Calculated properties

LaMg2Ga4 (Immm) was studied in DFT-r2SCAN, where its magnetic moment equals 0.00 μB per atom. Within DFT-r2SCAN, monoclinic Hf₃ZrN (Pm, No. 6) is found to have a bulk modulus of 137 GPa. Mg3HgO4 (Pmn21) was studied in AMSET without the carriers' screening of phonons (r2SCAN's bands fitted to HSE06's, with spin-orbit coupling), where its mobility of holes at 900 K by AMSET equals 1 cm²/(V s), its peak power factor with holes at 900 K by AMSET equals 3.9 μW/(cm K²), its Seebeck coefficient with 10¹⁹ holes per cm³ at 900 K by AMSET equals 609 μV/K, its peak figure of merit with holes at 900 K for an assumed lattice equals 0.33, its mobility of holes at 900 K by AMSET along the second-best axis equals 0.0 cm²/(V s) and its rate at which polar phonons scatter holes in the pure crystal at 900 K equals 923.1 per ps. monoclinic HgZn₂Se₃ (Cc, No. 9) was studied in DFT-r2SCAN, where its lattice thermal conductivity along a at 300 K by the Boltzmann equation in r2SCAN equals 1.67 W/(m K), its lattice thermal conductivity along b at 300 K by the Boltzmann equation in r2SCAN equals 1.36 W/(m K), its lattice thermal conductivity along c at 300 K by the Boltzmann equation in r2SCAN equals 1.76 W/(m K), its free path beyond which half of the heat is carried at 300 K by the Boltzmann equation in r2SCAN equals 55.7 nm, its mean lattice thermal conductivity with one isotope of each element at 300 K by the Boltzmann equation in r2SCAN equals 1.60 W/(m K) and its share of the heat-carrying phonons' scattering that is by four-phonon collisions at 300 K by the Boltzmann equation in r2SCAN equals 23.5 %. orthorhombic Y₂OsC₂ (Pnma, No. 62) was studied in DFT-r2SCAN, where its magnetic moment equals 0.00 μB per atom. hexagonal LaNiSb (P6₃/mmc, No. 194) was studied in DFT-r2SCAN, where its shear modulus equals 34 GPa and its Young's modulus equals 91 GPa. Within r2SCAN, from the Fermi surface, rhombohedral Ti₃Ru₄Si (R3̄m, No. 166) is found to have a mean plasma frequency of 0.62 eV. Within DFT-r2SCAN, Zr5Sb3S (P63/mcm) is found to have a computed band gap of 0.00 eV. Within DD-r2SCANH, monoclinic Na₂NdP₅O₁₅ (Cc, No. 9) (remark: 4f levels left out) is found to have a computed band gap of 9.76 eV. Within DFT-r2SCAN, TiTa6W5 (Amm2) is found to have a density of 16.80 g/cm³, an energy above competing phases of 45 meV/atom, a cohesive energy of 7.73 eV/atom and a states at Fermi level of 0.88 per eV per atom. Within HSEsol, monoclinic Ba₂HgO₂I₂ (C2/m, No. 12) is found to have a computed band gap of 4.24 eV. tetragonal ordered Mg₀.₈Cd₀.₂Se (I4̄, No. 82) was studied in r2SCAN+rVV10, where its volume equals 26.5 Å³ per atom. Sr4Ag3Zn (Pmm2) was studied in DFT-r2SCAN, where its shear modulus equals 13 GPa and its Young's modulus equals 34 GPa. kotulskite (palladium monotelluride) (P6₃/mmc, No. 194) was studied in phonons alone in r2SCAN, at 300 K, where its mean free path of electrons at 300 K in r2SCAN equals 4.4 nm. tetragonal GdIr₂Ga₂ (P4/nmm, No. 129) was studied in DFT-r2SCAN (remark: the magnetic order is undecided), where its magnetic moment equals 1.43 μB per atom. tetragonal V₅S₄ (I4/m, No. 87) was studied in DFT-r2SCAN, where its magnetic moment equals 0.00 μB per atom. Within DFT-r2SCAN, rhombohedral Sr₂Zn₇ (R3̄m, No. 166) is found to have a phonon-limited resistivity at 300 K along the best direction of 35.10 μΩ cm. Within r2SCAN, with independent particles, rhombohedral Zr₃ON (R3̄, No. 148) is found to have a film's extinction coefficient k at 193 nm of 1.71, a film's refractive index n at 193 nm of 1.65 and a thickness for an optical density of 3 at 193 nm of 63 nm. Within DFT-r2SCAN, Ti3Nb2C4 (C2/m) is found to have a density of 5.98 g/cm³, an energy above competing phases of 7 meV/atom, a cohesive energy of 7.24 eV/atom and a states at Fermi level of 0.31 per eV per atom. Within DFT-r2SCAN, rhombohedral LaPr₃Al₄O₁₂ (R32, No. 155) is found to have a bulk modulus of 205 GPa. Within r2SCAN+rVV10, trigonal HgGeTe (P3m1, No. 156) is found to have a density of 8.19 g/cm³, an energy above competing phases of 133 meV/atom, a cohesive energy of 2.40 eV/atom and a states at Fermi level of 0.21 per eV per atom. Ga5As3Te3 (Cm) (temperature: 300) was studied in DFT-r2SCAN, where its lattice thermal conductivity in its best direction at 300 K by the Boltzmann equation in r2SCAN equals 8.67 W/(m K), its mean lattice thermal conductivity with one isotope of each element at 300 K by the Boltzmann equation in r2SCAN equals 8.34 W/(m K), its share of the heat-carrying phonons' scattering that is by four-phonon collisions at 300 K by the Boltzmann equation in r2SCAN equals 5.7 %, its free path beyond which half of the heat is carried at 300 K by the Boltzmann equation in r2SCAN equals 129.1 nm, its lattice thermal conductivity along a at 300 K by the Boltzmann equation in r2SCAN equals 8.65 W/(m K) and its lattice thermal conductivity along b at 300 K by the Boltzmann equation in r2SCAN equals 7.29 W/(m K). the tetragonal BaPd₂O₄ (0 0 1) surface (I4₁/a, No. 88) was studied in DFT-r2SCAN, where its surface energy equals 1.01 J/m². Within DFT-r2SCAN, the orthorhombic ZrNb₂C₂ (0 1 1) surface (Immm, No. 71) is found to have a work function of 3.51 eV. ZrTaSi (I4/mmm) was studied in phonons alone in r2SCAN, at 300 K, where its mean free path of electrons at 300 K in r2SCAN equals 9.9 nm. Within HSE06, with r2SCAN's spin-orbit correction, tetragonal Hf₃GeO₈ (I4̄2m, No. 121) is found to have a computed band gap in the photodiode of 6.35 eV. Within HSE06, intrinsic part, bands filled at 300 K, monoclinic Hf₂TiN₂ (C2/m, No. 12) is found to have a spin Hall conductivity in HSE06 of -283 ħ/e S/cm and a spin Hall conductivity in HSE06 with the spin along its own flow of 230 ħ/e S/cm. Within Kwant, on bands from HSE06 with spin-orbit coupling, rocksaline MgMoN₂ (plane: (1 1 0), donors: 5, acceptors: 5, bias: 0.3) (remark: or less, for an indirect gap, without phonons) is found to have a tunnelling current at a reverse bias of 0.3 V of -6 log₁₀ of A/cm² and a peak forward tunnelling current of -6 log₁₀ of A/cm². monoclinic PtSeO₄ (C2/c, No. 15) was studied in Boltzmann equation in the hybrid HSE06, where its share of the lattice thermal conductivity that is tunnelling between modes at 300 K by the Boltzmann equation in HSE06 equals 2.78 %, its ratio of the best direction's lattice thermal conductivity to the worst's at 300 K by the Boltzmann equation in HSE06 equals 1.59, its lattice thermal conductivity in its worst direction at 300 K by the Boltzmann equation in HSE06 equals 5.83 W/(m K), its mean width of the phonons, as a share of their frequency, in HSE06 at 300 K equals 1.8 % and its mean lattice thermal conductivity in HSE06 at 300 K equals 7.72 W/(m K). Within DFT-r2SCAN, rhombohedral V₄C₃H (R3̄m, No. 166) is found to have a bulk modulus of 274 GPa. Within DFT-r2SCAN, rhombohedral Ba₄ZrO₆ (R3̄c, No. 167) is found to have a density of 6.05 g/cm³, an energy above competing phases of 53 meV/atom and a cohesive energy of 5.91 eV/atom. tetragonal CaPt₃B (P4mm, No. 99) was studied in the Boltzmann equation for a metal (r2SCAN, scaled by Ziman's formula, with PBEsol's spin-orbit correction), where its phonon-limited resistivity at 77 K by Ziman's formula in r2SCAN, with any correction for spin-orbit coupling equals 4.41 μΩ cm.